vacuum-separated Hf₀.₅Zr₀.₅O₂ (001) slab containing 6 cation planes and constructed from the non-centrosymmetric orthorhombic structure (space group Pca2_1), polar axis c, Hf and Zr in alternate planes, 1×2 cell, with 2 × (OH⁻ added on the positive face and H⁺ added on the negative face), doped with 1 Sr for Hf and 1 O vacancy per 53 Å² cell, dopants in the middle layers / r2SCAN on r2SCAN+rVV10 geometries (remark: not checked against measurements; the doped film is only metastable) / solution energy E_sol referenced to NaCl-type SrO and monoclinic HfO₂: -0.043 eV per Sr
vacuum-separated ZrO₂ (100) slab containing 6 cation planes and constructed from the non-centrosymmetric orthorhombic structure (space group Pca2_1), polar axis c, 1×2 cell, bare, doped with 1 Sr for Zr and 1 O vacancy per 51 Å² cell, dopants in the middle layers / r2SCAN+rVV10 (remark: not checked against measurements; the doped film is only metastable) / solution energy E_sol referenced to NaCl-type SrO and monoclinic ZrO₂: 1.330 eV per Sr / magnitude of the dopant-induced change in the vacuum potential step across the slab: 0.50 eV